Computed values

Calculations on the vacancy V_Mo in free-standing ML 2H-MoS$_2$ (4% tensile biaxial strain) with HSE06 (remark: may be a broken-symmetry spin state; such sites, shapes and spins missed their lab check) yield a net spin moment (charge +1) of 1 μB, a net spin moment (charge 0) of 2 μB, a net spin moment (charge -1) of 1 μB and a net spin moment (charge -2) of 0.0 μB.
Calculations on one Br atom on free-standing monolayer h-BN with a divacancy (where it lands) with RPBE-D3(0) on r2SCAN+rVV10 geometries (remark: bonds of the sheet break open) yield a net spin moment of 1 μB.
With HSE06, we obtain for an adatom of Au on free-standing monolayer WS2 (2H) under 2% biaxial compression (remark: such sites, shapes and spins missed their lab check) a net spin moment (charge +1) of 0.0 μB, a distance from the Au atom to its nearest neighbour, S (charge +1) of 2.26 Å, a height of the Au atom above the sheet's outer atomic plane (charge +1) of 2.21 Å, a Bader charge of the Au atom (charge +1) of 0.36 e, a net spin moment (charge 0) of 1 μB and a distance from the Au atom to its nearest neighbour, S (charge 0) of 2.41 Å.
Calculations on a C dangling bond (backed by three Si, a C adatom over a second-layer C) with N in place of the C near the interface of SiO2 on the polar faces of 4H-SiC (0.4 Å inside the amorphous SiO$_2$ layer from interface 1, which it forms with the Si face ((0001)) of 4H-SiC) with HSE06 (remark: one site in one model) yield a net spin moment (charge state 0) of 0.00 μB, a length of the N atom's shortest bond, to Si (charge state 0) of 1.773 Å and an intrinsic atomic orbital (IAO) charge of the N atom (charge state 0) of -1.04 e.